At the r²SCAN+rVV10//rev-vdW-DF2 level, the loss of one I atom from adsorbed AlHI2 to the Mo(110) surface, leaving AlHI* and I* (remark: the same calculation in rev-vdW-DF2 missed its lab check; a bond is so stretched that an adsorbate may be little more than its pieces) shows an activation energy from the adsorbed reactant of 0.22 eV.

At the rev-vdW-DF2 level, the loss of one O atom from adsorbed OSiO to the Ru(0001) surface, leaving SiO* and O* (remark: this method missed its lab check) shows an activation energy from the adsorbed reactant of 0.72 eV.